SnGa₃AlSb₂Te (Cm) / DFT-HSE06 / Ga₄SnSb₂Te–Al₄SnSb₂Te mixing energy (I4̄2m endmembers as reference) 0.657 meV/atom
SnGa₂Al₂Sb₂Te (C2) / r²SCAN+rVV10 (remark: doubtful: it includes the strain energy of another functional's geometry) / Ga₄SnSb₂Te–Al₄SnSb₂Te mixing energy (I4̄2m endmembers as reference) 1.172 meV/atom